Simulation summary

NiWSe2Cl2 in P3m1, temperature: 300, mass of: Ni, mass: 140.0
functional: Boltzmann equation in r2SCAN+rVV10, with Ni's mass set to 140
mean fractional linewidth ⟨Γ/ω⟩ at T = 300 K from the phonon BTE (r2SCAN, one element assigned a different mass): 0.75 %
share of κ_lat due to interband phonon tunnelling at 300 K (r2SCAN, Boltzmann equation, mass substitution on one element): 0.45 %
4-phonon to total scattering rate ratio τ_4ph⁻¹/τ_tot⁻¹ for heat-carrying modes with one element's mass rescaled (phonon BTE, r2SCAN, 300 K): 4.1 %
phonon mean free path at 50% cumulative lattice thermal conductivity at 300 K (BTE, r2SCAN, one element's mass changed): 80.7 nm

TlPaO3 in Pm-3m
functional: HSE06 hybrid DFT
theoretical bandgap energy: 4.13 eV

VAsO3 in R-3
functional: HSE06 hybrid DFT
theoretical Eg^dir: 2.91 eV

Sr2Dy2CuAuTe3Se3 in P2_1/m, temperature: 300
functional: Boltzmann equation in PET-OMat, on a structure that the potential relaxed and DFT didn't
orientationally averaged κph at T = 300 K from the BTE with MLIP force constants: 0.44 W/mK
largest eigenvalue of the κl tensor at 300 K (MLIP + BTE): 0.64 W/mK
lattice thermal conductivity along the least conductive direction at 300 K (BTE, machine-learned potential): 0.31 W/mK
ratio of largest to smallest principal lattice thermal conductivity at 300 K from the phonon Boltzmann equation with a machine-learnt potential: 2.06
directionally averaged lattice thermal conductivity κL of the isotopically pure crystal at 300 K from the phonon BTE with an ML potential: 0.44 W/mK
mean relative phonon linewidth at 300 K (BTE, machine-learning potential): 7.80 %

Ag2AuGe2Si3P6 in I-42m
functional: r2SCAN meta-GGA
density: 5.19 g/cm^3
E_hull (compound itself excluded from the hull): 6 meV/atom
cohesive energy per atom: 3.82 eV atom⁻¹

K6ZnGa4Ge17Si12 in F-43m
functional: r2SCAN meta-GGA
average volume per atom: 22.2 Å³/atom

Ca5AsS4 in I4/m
functional: r2SCAN+rVV10, from the Fermi surface
average unscreened plasma frequency: 1.34 eV

RbBaYWO6 in F-43m, temperature: 900, bands: hse06, carriers: electrons, doping: 19
functional: strained cells' levels (r2SCAN, without spin-orbit coupling)
electron DP constant: 0.5 eV

GeP in R3m
functional: r2SCAN meta-GGA
density: 3.76 g/cm^3
E_hull (compound itself excluded from the hull): 6 meV/atom
cohesive energy per atom: 3.65 eV atom⁻¹
experiment: GeP (tetragonal high-pressure phase (distorted NaCl), quenched, I4mm): density 4.9 g/cm³ (X-ray density)

LaAlN2 in Pna2_1
functional: r2SCAN meta-GGA
density: 5.35 g/cm^3
E_hull (compound itself excluded from the hull): 125 meV/atom
cohesive energy per atom: 5.75 eV atom⁻¹

LuOBr in R-3m, temperature: 300
functional: r2SCAN+rVV10
c-axis phonon thermal conductivity κph at T = 300 K (Boltzmann transport equation, r²SCAN meta-GGA): 1.54 W/mK

RhCu3Be4 in Im-3m, spin-orbit: if heavy
functional: anisotropic Eliashberg theory in r2SCAN
anisotropic Eliashberg Tc (r2SCAN, with any spin-orbit correction): 3.2 K